First-principles data

Task: estimate the G0W0@ωB97X-D3(BJ)//ωB97X-D3(BJ) result for gaseous AlH2(CF3) (name: dihydrido(trifluoromethyl)aluminium) (remark: not checked against measurements).
Answer: binding energy of occupied level 8, counted from the highest, with levels of like energy grouped 19.6 eV, binding energy of occupied level 9, counted from the highest, with levels of like energy grouped 23.1 eV, binding energy of occupied level 10, counted from the highest, with levels of like energy grouped 37.6 eV and binding energy of occupied level 11, counted from the highest, with levels of like energy grouped 40.3 eV

Task: estimate the G0W0@ωB97X-D3(BJ)//ωB97X-D3(BJ) result for gaseous Sb(SiMe3)3 (name: tris(trimethylsilyl)antimony) (remark: not checked against measurements).
Answer: binding energy of occupied level 8, counted from the highest, with levels of like energy grouped 14.4 eV, binding energy of occupied level 9, counted from the highest, with levels of like energy grouped 14.7 eV, binding energy of occupied level 10, counted from the highest, with levels of like energy grouped 15.4 eV, binding energy of occupied level 11, counted from the highest, with levels of like energy grouped 17.3 eV, binding energy of occupied level 12, counted from the highest, with levels of like energy grouped 21.9 eV and binding energy of occupied level 13, counted from the highest, with levels of like energy grouped 22.8 eV